crystal & space group & method & result \\
\hline
TaW$_{2}$SnSe$_{3}$S$_{5}$ & P3m1, no. 156 & PBE+D3(BJ) & lattice parameter a 3.315 Å; c 24.95 Å \\
ordered In$_{0.25}$Al$_{0.75}$As & Amm2, no. 38 & DFT-PBE & lattice parameter a 4.132 Å; lattice parameter b 8.263 Å; c 11.68 Å \\
TiRuO4 & P-421m & DFT (r2SCAN) & lattice parameter a 4.611 Å; c 5.912 Å; crystallographic density D$_{x}$ 5.625 g/cc; mean nearest-neighbour distance 1.932 Å; shortest nearest-neighbor distance 1.932 Å \\
Ag$_{3}$Al$_{4}$ & I4/mmm, no. 139 & DFT (r2SCAN) & lattice parameter a 2.857 Å; c 28.20 Å \\